Within r2SCAN50, a neutral titanium vacancy (VTi) in Ti₂Cl₃Br₃ (P6̄2m) (24-atom supercell) (remark: doubtful) is found to have a theoretical maximum gap around the Fermi energy of 3.427 eV.
A neutral silicon vacancy (VSi) (site 6 of 6) in Sn₂Si₆C₅Ge₃ (Pm) (32-atom supercell) was studied in HISS, where its density of states N(E) averaged over approximately E_F ± 0.4 eV equals 0.094 states/eV per atom.
Mn substituting for P in Mg2PN3 (Cmc21) (1 in 6) was studied in HLE16, where its net spin magnetic moment per cell equals 2.001 Bohr magnetons and its maximum site-projected spin moment equals 2.444 Bohr magnetons.
the (010) Sr₂AgZn surface (Amm2) (slab thickness = 9.1 Å) was studied in DFT (r2SCAN), where its E_surf equals 0.59 J/m².